DFT results

When K2AgOBr (P4/mmm) (fixed K2NaOBr cell) is calculated with DFT-r2SCAN, the lowest zone-centre optic mode frequency (negative when imaginary) is 48.09 cm^-1. We ran DFT-r2SCAN on Al3Ga2Sb2As3 (Cm) (-0.5% biaxial strain in the (001) plane) and found that its lowest zone-centre optic mode frequency (negative when imaginary) is 56.32 cm^-1. We ran PET-OMat-S (machine-learned potential) on CuPtF6 (R-3) and found that its lowest zone-centre optic mode frequency (negative when imaginary) is 125.3 cm^-1. We ran SevenNet-l3i5 (machine-learned potential) on Ni5GeAs (P4/mmm) and found that its lowest zone-centre optic mode frequency (negative when imaginary) is 115.6 cm^-1. We ran DFT-PBEsol on TaAu (P4/nmm) (-1.2% uniaxial strain along [100]) and found that its lowest zone-centre optic mode frequency (negative when imaginary) is 49.91 cm^-1. We ran SevenNet-0 (machine-learned potential) on CaNi2P4 (I4/mmm) and found that its lowest zone-centre optic mode frequency (negative when imaginary) is 57.35 cm^-1. When CrB3 (R-3m) is calculated with DFT-r2SCAN, the lowest zone-centre optic mode frequency (negative when imaginary) is 292.4 cm^-1. When ScHf4Ti (Amm2) (biaxially strained by -2.4% in the (100) plane) is calculated with DFT-PBEsol, the lowest zone-centre optic mode frequency (negative when imaginary) is 84.87 cm^-1. When RbScO2 (I-42d) is calculated with MACE-MPA-0 (machine-learned potential), the lowest zone-centre optic mode frequency (negative when imaginary) is 50.83 cm^-1. We ran CHGNet 0.3.0 (machine-learned potential) on B2 ruthenium aluminide (Pm-3m) (-4.5% [111] uniaxial strain, lateral dimensions fixed) and found that its lowest zone-centre optic mode frequency (negative when imaginary) is 170.0 cm^-1. When Pt5Ga (P-62m) is calculated with DFT-r2SCAN, the lowest zone-centre optic mode frequency (negative when imaginary) is 48.10 cm^-1. When Ti5In (P-62m) is calculated with SevenNet-l3i5 (machine-learned potential), the lowest zone-centre optic mode frequency (negative when imaginary) is 61.10 cm^-1. When Sc6AlGaSi4 (C2/m) (+1.6% biaxial (001) strain at constant perpendicular cell length) is calculated with PET-OMAD-S (machine-learned potential), the lowest zone-centre optic mode frequency (negative when imaginary) is 89.85 cm^-1. When CaAgCuSi2 (I-4m2) is calculated with PET-MAD-S 1.6 (machine-learned potential), the lowest zone-centre optic mode frequency (negative when imaginary) is 102.7 cm^-1. When Bi2N (I41/amd) is calculated with DFT-HSE06, the lowest zone-centre optic mode frequency (negative when imaginary) is -206.0 cm^-1. We ran DFT-PBEsol on Cu2ZnSnSeSTe2 (Cm) and found that its lowest zone-centre optic mode frequency (negative when imaginary) is 51.77 cm^-1. We ran DFT-r2SCAN on Mg2NiPd (Fm-3m) and found that its lowest zone-centre optic mode frequency (negative when imaginary) is 133.5 cm^-1. We ran DFT-r2SCAN on Ga3N2P (I-4m2) and found that its lowest zone-centre optic mode frequency (negative when imaginary) is 120.4 cm^-1. We ran PET-OMat-S (machine-learned potential) on GeHf2SiSb2 (P-4m2) and found that its lowest zone-centre optic mode frequency (negative when imaginary) is 75.35 cm^-1. When MgLuCu2 (Fm-3m) is calculated with WC, the lowest zone-centre optic mode frequency (negative when imaginary) is 105.0 cm^-1. We ran DFT-PBEsol on LiSc2AuO2Te2 (P-4m2) and found that its lowest zone-centre optic mode frequency (negative when imaginary) is 39.39 cm^-1. We ran DFT-r2SCAN on BaCu2As2 (P4/mmm) (on the lattice of BaPd2As2) and found that its lowest zone-centre optic mode frequency (negative when imaginary) is 63.19 cm^-1. We ran rigid-ion Morse (force field) on Zr2GeSnO8 (I-4) and found that its lowest zone-centre optic mode frequency (negative when imaginary) is -59.35 cm^-1. We ran DFT-HSE06 on RuRh2Pt (I-4m2) (uniaxially strained by +0.5% along [001]) and found that its lowest zone-centre optic mode frequency (negative when imaginary) is 147.8 cm^-1.